First-principles data

tetragonal FeNiV4 [P4/mmm, #123]
functional: DFT (PBEsol)
mean density of states in a window of roughly ±0.2 eV centred on E_F: 1.342 states/eV per atom
spin polarization P close to the Fermi level: 9.43 %
isotropic shear modulus μ (Hill approximation): 51.90 GPa
modulus of elasticity (Hill average): 144.1 GPa
c11: 261.7 GPa
c12: 219.4 GPa

hexagonal Ru5W [P-62m, #189]
functional: DFT (PBEsol)
mean density of states in a window of roughly ±0.2 eV centred on E_F: 0.770 states/eV per atom
isotropic shear modulus μ (Hill approximation): 202.1 GPa
modulus of elasticity (Hill average): 506.7 GPa
c11: 598.4 GPa
c12: 219.2 GPa
c13: 192.1 GPa